Calculated properties

We ran PET-OMat-S (machine-learned potential) on CrPtTe4 (space group P-3m1) and found that its polycrystalline shear modulus in the Voigt-Reuss-Hill approximation is 17.82 GPa, its Young's modulus E in the Hill approximation is 46.55 GPa, its elastic tensor component C11 is 95.15 GPa, its elastic tensor component C12 is 38.83 GPa, its elastic tensor component C13 is 28.39 GPa and its elastic tensor component C33 is 34.68 GPa.

We ran PET-OMat-S (machine-learned potential) on Co2TiSnO6 (space group R3) and found that its polycrystalline shear modulus in the Voigt-Reuss-Hill approximation is 59.13 GPa, its Young's modulus E in the Hill approximation is 157.0 GPa, its frequency of the highest optical mode at Γ in the computed cell is 633.0 cm^-1, its energy of mixing ΔE_mix (reference states: CoTiO3 and CoSnO3, both in space group R-3) is 27.48 meV atom⁻¹, its ν (Hill average) is 0.328 and its longitudinal wave velocity of the polycrystalline aggregate is 6.392 km s⁻¹.

When ordered Sn0.2Si0.3Ge0.5 (space group C2) is calculated with GFN1-xTB (tight binding), the polycrystalline shear modulus in the Voigt-Reuss-Hill approximation is 32.46 GPa and the Young's modulus E in the Hill approximation is 85.01 GPa.

When TiVO4 (space group P-421m) is calculated with MACE-MPA-0 (machine-learned potential), the polycrystalline shear modulus in the Voigt-Reuss-Hill approximation is 87.42 GPa, the Young's modulus E in the Hill approximation is 228.4 GPa, the elastic tensor component C11 is 239.3 GPa, the elastic tensor component C12 is 137.3 GPa, the elastic tensor component C13 is 178.5 GPa and the elastic tensor component C33 is 377.8 GPa.

We ran MACE-MPA-0 (machine-learned potential) on MoFePt2 (space group P4/mmm) and found that its polycrystalline shear modulus in the Voigt-Reuss-Hill approximation is 121.5 GPa, its Young's modulus E in the Hill approximation is 314.1 GPa, its elastic tensor component C11 is 444.7 GPa, its elastic tensor component C12 is 136.2 GPa, its elastic tensor component C13 is 173.3 GPa and its elastic tensor component C33 is 411.7 GPa.

When Cd6Te2S3Se (space group Cm) is calculated with PET-OMat-S (machine-learned potential), the polycrystalline shear modulus in the Voigt-Reuss-Hill approximation is 14.53 GPa, the Young's modulus E in the Hill approximation is 39.29 GPa, the frequency of the highest optical mode at Γ in the computed cell is 258.3 cm^-1 and the energy of mixing ΔE_mix (reference states: Cd6S5Se and Cd6Te5Se, both in space group Cm) is 18.54 meV atom⁻¹.

We ran PBE on CuInSSe (space group Cc) and found that its polycrystalline shear modulus in the Voigt-Reuss-Hill approximation is 23.03 GPa and its Young's modulus E in the Hill approximation is 61.14 GPa.

We ran MACE-MPA-0+D3(BJ) (machine-learned potential) on ordered Ba0.5Sr0.5Zr0.5Ti0.5O3 (space group I-4) and found that its polycrystalline shear modulus in the Voigt-Reuss-Hill approximation is 80.77 GPa, its Young's modulus E in the Hill approximation is 207.4 GPa, its frequency of the highest optical mode at Γ in the computed cell is 783.0 cm^-1, its ν (Hill average) is 0.284, its longitudinal wave velocity of the polycrystalline aggregate is 6.890 km s⁻¹ and its speed of sound (shear waves, polycrystal) is 3.784 km s⁻¹.

When Ag3LiCd2 (space group P-3m1) is calculated with PET-OMat-S (machine-learned potential), the polycrystalline shear modulus in the Voigt-Reuss-Hill approximation is 12.77 GPa, the Young's modulus E in the Hill approximation is 35.89 GPa, the frequency of the highest optical mode at Γ in the computed cell is 272.4 cm^-1, the energy of mixing ΔE_mix (reference states: AgCd and AgLi, both in space group Pm-3m) is -30.26 meV atom⁻¹, the ν (Hill average) is 0.405 and the longitudinal wave velocity of the polycrystalline aggregate is 3.112 km s⁻¹.

When GaAl5P2As4 (space group Cm) is calculated with MACE-MPA-0+D3(BJ) (machine-learned potential), the polycrystalline shear modulus in the Voigt-Reuss-Hill approximation is 38.22 GPa, the Young's modulus E in the Hill approximation is 100.6 GPa, the ν (Hill average) is 0.316, the estimated Vickers hardness (empirical correlation) is 5.772 GPa, the longitudinal wave velocity of the polycrystalline aggregate is 6.292 km s⁻¹ and the speed of sound (shear waves, polycrystal) is 3.263 km s⁻¹.

When ordered HfGe0.5Si1.5N4 (space group Pm) is calculated with PET-OMAD-S (machine-learned potential), the polycrystalline shear modulus in the Voigt-Reuss-Hill approximation is 57.81 GPa, the Young's modulus E in the Hill approximation is 157.4 GPa, the frequency of the highest optical mode at Γ in the computed cell is 1004 cm^-1, the ν (Hill average) is 0.362, the longitudinal wave velocity of the polycrystalline aggregate is 6.715 km s⁻¹ and the speed of sound (shear waves, polycrystal) is 3.126 km s⁻¹.

We ran PET-OMat-S (machine-learned potential) on GaAl3B2As6 (space group Cm) and found that its polycrystalline shear modulus in the Voigt-Reuss-Hill approximation is 49.35 GPa, its Young's modulus E in the Hill approximation is 122.5 GPa, its frequency of the highest optical mode at Γ in the computed cell is 585.7 cm^-1, its ν (Hill average) is 0.241, its estimated Vickers hardness (empirical correlation) is 7.452 GPa and its longitudinal wave velocity of the polycrystalline aggregate is 5.812 km s⁻¹.